When the Rh solute–vacancy exchange jump into a neighboring W site of W in Im-3m, #229 (jump vector (0.5, 0.5, 0.5) in fractional coordinates, jump length 2.74 Å) is calculated with DFT (r2SCAN) (remark: not checked against measurements), the energy barrier Eb is 1.16 eV.
We ran DFT (r2SCAN) on the W solute–vacancy exchange jump into a neighboring Mo site of Mo in Im-3m, #229 (jump vector (0.5, 0.5, 0.5) in fractional coordinates, jump length 2.73 Å) (remark: not checked against measurements) and found that its energy barrier Eb is 1.62 eV.
We ran DFT (PBEsol) on the hop of a host Co atom into an adjacent Co vacancy in CoSi in P2_13, #198 (jump vector (0.21, -0.29, 0.5) in fractional coordinates, jump length 2.7 Å) (remark: not checked against measurements) and found that its energy barrier Eb is 3.28 eV.
When the hop of a host Hf atom into an adjacent Hf vacancy in HfAl in Cmcm, #63 (jump vector (1, 0, 0) in fractional coordinates, jump length 3.25 Å) is calculated with DFT (PBEsol) (remark: not checked against measurements), the energy barrier Eb is 2.37 eV.
When the hop of a host Al atom into an adjacent Al vacancy in Al3Ni in Pnma, #62 (atom leaves the 8d Al site for a symmetry-related one 2.72 Å away, moving by (-0.34, 0.11, 0.27) in direct coordinates) is calculated with RPBE (remark: not checked against measurements), the energy barrier Eb is 0.59 eV.
When the hop of a host Ti atom into an adjacent Ti vacancy in TiSi2 in Cmcm, #63 (jump vector (0, 0, 1) in fractional coordinates, jump length 3.57 Å) is calculated with DFT (PBEsol) (remark: not checked against measurements), the energy barrier Eb is 5.81 eV.
When the Cr solute–vacancy exchange jump into a neighboring Au site of Au in Fm-3m, #225 (jump vector (0, 0.5, 0.5) in fractional coordinates, jump length 2.92 Å) is calculated with DFT (PBEsol) (remark: not checked against measurements), the energy barrier Eb is 0.86 eV.
We ran DFT (PBEsol) on the hop of a host Si atom into an adjacent Si vacancy in ZrSi2 in Cmcm, #63 (2.6 Å hop between symmetry-equivalent Si sites (Wyckoff 4c, shortest bond Si–Si 2.60 Å), jump vector (-0.5, 0, -0.5) in fractional coordinates) (remark: not checked against measurements) and found that its energy barrier Eb is 0.74 eV.
We ran RPBE on the W solute–vacancy exchange jump into a neighboring Al site of Al in Fm-3m, #225 (jump vector (0, 0.5, 0.5) in fractional coordinates, jump length 2.83 Å) (remark: not checked against measurements) and found that its energy barrier Eb is 2.06 eV.
We ran DFT (PBEsol) on the hop of a host Hf atom into an adjacent Hf vacancy in Hf2Si in I4/mcm, #140 (jump vector (-0.31, 0, -0.5) in fractional coordinates, jump length 3.3 Å) (remark: not checked against measurements) and found that its energy barrier Eb is 3.05 eV.
We ran RPBE on the hop of a host Al atom into an adjacent Al vacancy in PtAl2 in Fm-3m, #225 (jump vector (0, 0, 0.5) in fractional coordinates, jump length 2.95 Å) (remark: not checked against measurements) and found that its energy barrier Eb is 0.92 eV.
We ran RPBE on the jump of one host Ru atom into a neighboring Ru vacancy in Ru in P63/mmc (2.7 Å jump with fractional vector 1, 1, 0) (remark: not checked against measurements) and found that its energy barrier Eb is 2.17 eV.
When the Si solute–vacancy exchange jump into a neighboring Ta site of Ta in Im-3m, #229 (jump vector (0.5, 0.5, 0.5) in fractional coordinates, jump length 2.86 Å) is calculated with DFT (r2SCAN) (remark: not checked against measurements), the energy barrier Eb is 0.56 eV.
When the hop of a host Re atom into an adjacent Re vacancy in Re2Al in I4/mmm, #139 (jump vector (-1, 0, 0) in fractional coordinates, jump length 2.98 Å) is calculated with RPBE (remark: not checked against measurements), the energy barrier Eb is 4.95 eV.
We ran RPBE on the hop of a host Au atom into an adjacent Au vacancy in AuAl in P2_1/m, #11 (atom moves 3.1 Å from the 2e gold site (shortest contact 2.61 Å, with Al) to the 2e gold site (shortest contact 2.59 Å, with Al), a shift of (-0.12, 0, -0.48) in direct coordinates, unit cell with β = 92°) (remark: not checked against measurements) and found that its energy barrier Eb is 1.05 eV and its migration energy of the reverse jump, Em,rev is 0.96 eV.
When the hop of a host Rh atom into an adjacent Rh vacancy in RhAl in Pm-3m, #221 (jump vector (1, 0, 0) in fractional coordinates, jump length 2.98 Å) is calculated with DFT (PBEsol) (remark: not checked against measurements), the energy barrier Eb is 3.51 eV.
When the hop of a single V impurity into an adjacent Ag vacancy in Ag in Fm-3m, #225 (jump vector (0, 0.5, 0.5) in fractional coordinates, jump length 2.9 Å) is calculated with DFT (PBEsol) (remark: not checked against measurements; sensitive to the k-points; not relaxed in its magnetic state), the energy barrier Eb is 0.74 eV.
When the hop of a host Si atom into an adjacent Si vacancy in HfSi2 in Cmcm, #63 (2.58 Å hop between symmetry-equivalent Si sites (Wyckoff 4c, shortest bond Si–Si 2.58 Å), jump vector (-0.5, 0, -0.5) in fractional coordinates) is calculated with DFT (PBEsol) (remark: not checked against measurements), the energy barrier Eb is 0.68 eV.
We ran RPBE on the jump of one host Al atom into a neighboring Al vacancy in Ru2Al3 in I4/mmm (2.7 Å jump with fractional vector -0.5, -0.5, -0.11, from the 4e Al site to an equivalent one) (remark: not checked against measurements) and found that its energy barrier Eb is 0.78 eV.
When the jump of one solute V atom into a neighboring Cu vacancy in Cu in Fm-3m (2.53 Å jump with fractional vector 0, 0.5, 0.5) is calculated with DFT (PBEsol) (remark: not checked against measurements; sensitive to the k-points; not relaxed in its magnetic state), the energy barrier Eb is 0.61 eV.
When the hop of a host Os atom into an adjacent Os vacancy in OsSi in Pm-3m, #221 (jump vector (1, 0, 0) in fractional coordinates, jump length 2.94 Å) is calculated with DFT (PBEsol) (remark: not checked against measurements), the energy barrier Eb is 4.53 eV.
We ran RPBE on the hop of a host Ca atom into an adjacent Ca vacancy in CaSi in Cmcm, #63 (jump vector (-0.5, -0.22, -0.5) in fractional coordinates, jump length 3.83 Å) (remark: not checked against measurements) and found that its energy barrier Eb is 1.15 eV.
We ran DFT (PBEsol) on the hop of a host Al atom into an adjacent Al vacancy in CuAl in C2/m, #12 (Al(2d) → Al(4i), d = 2.87 Å, Δr = (0.16, -0.5, -0.04) in fractional coordinates, final site with shortest bond to Cu of 2.43 Å, monoclinic angle β = 125°) (remark: not checked against measurements) and found that its energy barrier Eb is 0.25 eV and its migration energy of the reverse jump, Em,rev is 0.70 eV.
When the Sn solute–vacancy exchange jump into a neighboring Nb site of Nb in Im-3m, #229 (jump vector (0.5, 0.5, 0.5) in fractional coordinates, jump length 2.86 Å) is calculated with RPBE (remark: not checked against measurements), the energy barrier Eb is 0.70 eV.